Calculated properties

formula & functional & remark & electronic energy of reaction [eV] & thermodynamic driving force as ΔG of reaction at 200 °C, each gas at 1 bar [eV] & thermodynamic driving force as ΔG of reaction at 300 °C, each gas at 1 bar [eV] & thermodynamic driving force as ΔG of reaction at 400 °C, each gas at 1 bar [eV] \\
\hline
formation of solid tungsten from W(C$_6$H$_6$)$_2$(g) and 6 H$_2$(g) with release of 6 C$_2$H$_4$(g) & r2SCAN+rVV10//rev-vdW-DF2 & this method missed its lab check, putting depositions too far uphill & -1.42 & -1.11 & -1.21 & -1.30 \\